LDA gives Al7As6Sb (R3m, no. 160) (remark: doubtful: it includes the strain energy of another functional's geometry) a formation energy of -0.43 eV/atom.
GGA-PBEsol gives Ta5NbTe6 (P-62m, no. 189) a density of states within about 0.4 eV of the Fermi level of 0.708 states/eV per atom, a shear modulus (Hill average) of 64.83 GPa, a Young's modulus (Hill average) of 168.5 GPa, a highest zone-centre vibration of the computed cell of 221.6 cm⁻¹, an energy of mixing from NbTe and TaTe in the P-6m2 structure of -3.163 meV/atom and a Poisson's ratio (Hill average) of 0.300.